{"formula": "CsKSeO3", "sg": "#164", "xc": "r2SCAN meta-GGA", "mean net atomic charge of Cs from Bader analysis [e]": 0.86, "mean net atomic charge of K from Bader analysis [e]": 0.87, "mean net atomic charge of Se from Bader analysis [e]": 1.92, "mean net atomic charge of O from Bader analysis [e]": -1.22}